DFT results

[transition-state theory with Eckart tunneling on ωB97M-V//ωB97X-D3(BJ)] protolytic cleavage of a ligand from WF6 by CH3CH(CH3)OH yielding W(CH3CH(CH3)O)F5 and HF in the gas phase (remark: this method missed its lab check on rates): log10 of the rate constant in cm³ molecule⁻¹ s⁻¹ (100 °C, high-pressure limit) = -22.0, log10 of the rate constant in cm³ molecule⁻¹ s⁻¹ (200 °C, high-pressure limit) = -20.6, log10 of the rate constant in cm³ molecule⁻¹ s⁻¹ (300 °C, high-pressure limit) = -19.6, log10 of the rate constant in cm³ molecule⁻¹ s⁻¹ (400 °C, high-pressure limit) = -18.9